Simulation summary

Task: estimate the DFT-r2SCAN result for rhombohedral Li6UPd12 in No. 148.
Answer: shear elastic modulus 31 GPa and elastic modulus (E) 85 GPa

Task: estimate the r2SCAN, with independent particles result for tetragonal PtGaO4 in No. 109.
Answer: imaginary refractive index k of the film at 365 nm 0.56 and film n at 365 nm 2.74

Task: estimate the r2SCAN+rVV10 result for the monoclinic Bi2MgSnO6(100) surface in No. 14.
Answer: surface energy per unit area 1.13 J m⁻²

Task: estimate the DFT-r2SCAN result for orthorhombic Sc3SnSb2 in No. 63.
Answer: total magnetic moment per atom 0.00 Bohr magnetons per atom

Task: estimate the r2SCAN+rVV10 result for monoclinic hafnium tungstate in No. 12.
Answer: formation energy per atom -2.70 eV atom⁻¹

Task: estimate the DFT-r2SCAN result for scheelite zirconium germanate.
Answer: lattice thermal conductivity along the most conductive direction at room temperature (r2SCAN) 15.15 W/(m·K)

Task: estimate the DFT-r2SCAN result for cubic Ti2VPd in No. 225.
Answer: formation energy per atom -0.26 eV atom⁻¹

Task: estimate the r2SCAN+rVV10 result for tetragonal ordered Cd0.75Zn0.25S in No. 121 (temperature: 300).
Answer: lattice thermal conductivity along the c axis at room temperature (BTE, r2SCAN) 7.53 W/(m·K)

Q: What does r2SCAN+rVV10 give for tetragonal CuIn2AsTe2 in No. 119?
A: The mass per unit volume is 5.90 g/cc, the energy relative to competing phases is 2 meV per atom and the cohesive energy is 3.25 eV atom⁻¹.

Task: estimate the the Bethe-Salpeter equation (on r2SCAN's bands) result for Tm2MgTiO6 in P21/c.
Answer: S1 exciton binding energy (BSE) 1.058 eV, E(S1) − E(T1) 185.1 meV, oscillator strength of the first bright exciton along its strongest polarization direction 1.0 per nm³, total oscillator strength of the lowest bright exciton 0.32 per nm³, energy difference ΔE between the first non-dark singlet state and the lowest singlet state 0.000 meV and energy of the first bright exciton relative to the lowest singlet exciton 0.000 meV

Q: What does DFT-r2SCAN give for the tetragonal YPt2Zn4(100) surface in No. 136?
A: The work function φ is 3.41 eV.

Q: What does DFT-r2SCAN give for tetragonal Ru8Os in No. 139?
A: The atomic volume is 13.6 Å³/atom.

Task: estimate the DFT-HSE06 result for monoclinic Ca2MnSnO6 in No. 14 (temperature: 300).
Answer: proportion of heat-carrying phonon scattering due to 4-phonon interactions at room temperature (Peierls-Boltzmann equation, HSE06 hybrid functional) 9.4 % and Λ at κ_cum/κL = 0.5 (HSE06 phonon BTE, 300 K) 33.2 nm

Task: estimate the DFT-r2SCAN result for Nd2Zn2In3 in Cmcm (remark: 4f moments left out).
Answer: total magnetic moment per atom 0.00 Bohr magnetons per atom

Task: estimate the DFT-r2SCAN result for MgIr6Al5 in Immm.
Answer: mass per unit volume 13.43 g/cc, energy relative to competing phases -16 meV per atom, cohesive energy 6.19 eV atom⁻¹ and total DOS at the Fermi energy 0.10 per eV per atom

Q: What does DFT-r2SCAN give for the (10-12) surface of Hf2SnC MAX phase in P63/mmc?
A: The surface energy per unit area is 1.93 J m⁻².

Task: estimate the r2SCAN+rVV10 result for tetragonal LiFeP in No. 129.
Answer: shear elastic modulus 45 GPa and elastic modulus (E) 105 GPa

Task: estimate the r2SCAN, of the electrons alone, at long wavelengths result for tetragonal Ca4ZnO5 in No. 79.
Answer: refractive index anisotropy (Δn) 0.010 and index of refraction (n) 1.943

Task: estimate the r2SCAN, with independent particles result for rhombohedral Li4CaZn2 in No. 166.
Answer: imaginary refractive index k of the film at 193 nm 1.31 and film n at 193 nm 0.43

Task: estimate the evGW0 from r2SCAN result for tetragonal Ag2CdO4 in No. 141.
Answer: Eg^dir (evGW₀) 2.43 eV

Q: What does r2SCAN+rVV10 give for monoclinic Tl3CuBr6 in No. 14?
A: The formation energy per atom is -0.71 eV atom⁻¹.

Q: What does DFT-r2SCAN give for monoclinic Na4GaAl2Si3O12Cl in No. 9?
A: The mass per unit volume is 2.49 g/cc, the energy relative to competing phases is 0 meV per atom and the cohesive energy is 5.55 eV atom⁻¹.

Q: What does DFT-r2SCAN give for trigonal MgZn2Sb2 in No. 164?
A: The mass per unit volume is 5.65 g/cc, the energy relative to competing phases is 20 meV per atom, the cohesive energy is 2.14 eV atom⁻¹ and the total DOS at the Fermi energy is 0.114 per eV per atom.

Q: What does Boltzmann equation in r2SCAN+rVV10 give for monoclinic Ag2CdSnSe3S in No. 7 (temperature: 300)?
A: The average lattice thermal conductivity at room temperature (r2SCAN+rVV10) is 0.359 W/(m·K), the lowest directional κL at room temperature (r2SCAN, phonon BTE) is 0.31 W/(m·K), the max-to-min anisotropy ratio of the phonon thermal conductivity at room temperature from r²SCAN BTE calculations is 1.37, the average phonon linewidth-to-frequency ratio at room temperature from the Boltzmann transport equation with r2SCAN is 7.98 % and the r2SCAN BTE coherent share of κ_lat at room temperature is 36.37 %.